Computed values

compound & space group & method & result \\
\hline
LuPd2Ge2 & I4/mmm & r2SCAN+rVV10 & density 10.10 g cm⁻³; decomposition energy ΔE$_d$ (compound minus competing phases) 36 meV per atom; cohesive energy E$_c$ 5.07 eV per atom; density of states at the Fermi level 0.46 per eV per atom \\
EuNiC2 & Amm2 & r2SCAN & density 7.36 g cm⁻³; decomposition energy ΔE$_d$ (compound minus competing phases) -71 meV per atom; cohesive energy E$_c$ 5.79 eV per atom; density of states at the Fermi level 0.51 per eV per atom \\
MnBrF & Pmmn, No. 59 & r2SCAN+rVV10 & density 4.16 g cm⁻³; decomposition energy ΔE$_d$ (compound minus competing phases) 62 meV per atom; cohesive energy E$_c$ 3.95 eV per atom \\
NaLaPo$_2$ & R$\bar{3}$m, No. 166 & r2SCAN+rVV10 & density 6.63 g cm⁻³; decomposition energy ΔE$_d$ (compound minus competing phases) -35 meV per atom; cohesive energy E$_c$ 3.94 eV per atom \\